Q: What does r²SCAN give for the (001) surface plane of triclinic CrSr2N3 in P-1, #2 (outermost layer N, subsurface Sr)?
A: The specific surface energy is 0.96 J m⁻².

Q: What does r²SCAN+rVV10 give for the (110) surface plane of chalcopyrite SnMgAs2 (outermost layer SnMgAs2, subsurface SnMgAs2)?
A: The specific surface energy is 0.77 J m⁻².

Q: What does r²SCAN give for the (100) surface plane of CsCl-type RuZr (outermost layer half a layer of Ru, subsurface Zr)?
A: The specific surface energy is 2.42 J m⁻².

Q: What does r²SCAN give for the (100) surface plane of orthorhombic Na3POS3 in Cmc2_1, #36 (outermost layer Na, subsurface S)?
A: The specific surface energy is 0.26 J m⁻².

Task: estimate the r²SCAN result for the (10-10) surface plane of hexagonal InNiLa3S7 in P6_3, #173 (outermost layer half a layer of Ni, subsurface S).
Answer: specific surface energy 0.65 J m⁻²

Q: What does r²SCAN give for the (10-10) surface of LaInWO6 in P-31c (ending in In (out of InW) over 2 O, 2 O, W (out of InW) and 2 O)?
A: The specific surface energy is 1.05 J m⁻².

Task: estimate the r²SCAN result for the (001) surface plane of tetragonal Au2AgCuMg2Sc2 in P-4m2, #115 (outermost layer half a layer of AgAu, subsurface ScMg).
Answer: specific surface energy 1.39 J m⁻²

Q: What does r²SCAN give for the (100) surface of BaGaSbO5 in C2/c (ending in O over O and BaGaSbO)?
A: The specific surface energy is 0.82 J m⁻².

Task: estimate the r²SCAN result for the (110) surface plane of NaCl-type PrO (outermost layer PrO, subsurface PrO).
Answer: specific surface energy 1.40 J m⁻²

Q: What does r²SCAN+U give for the (100) surface plane of usovite-type V2CoCaBa2F14 (outermost layer half a layer of F, subsurface Ba)?
A: The specific surface energy is 0.54 J m⁻².

Task: estimate the r²SCAN result for the (10-11) surface plane of rhombohedral Ir3Co2 in R-3m, #166 (outermost layer half a layer of Ir, subsurface Ir and Co).
Answer: specific surface energy 2.76 J m⁻²

Task: estimate the r²SCAN result for the (103) surface plane of tetragonal RuTa2 in I4/mmm, #139 (outermost layer RuTa2, subsurface RuTa2).
Answer: specific surface energy 2.49 J m⁻²

Task: estimate the r²SCAN result for the (10-11) surface plane of 3R-NiAgO2 (outermost layer half a layer of Ni, subsurface O).
Answer: specific surface energy 1.43 J m⁻²

Task: estimate the r²SCAN result for the (101) surface plane of orthorhombic SrBr2·H2O in Pnma, #62 (outermost layer H, subsurface Br, O and H).
Answer: specific surface energy 0.25 J m⁻²

Task: estimate the r²SCAN+U result for the (01-12) surface plane of rhombohedral NiSrF6 in R-3m, #166 (outermost layer F, subsurface 2 F).
Answer: specific surface energy 0.64 J m⁻²

Task: estimate the r²SCAN result for the (100) surface of Ca2BN2F in Pnma (ending in Ca over F).
Answer: specific surface energy 1.12 J m⁻²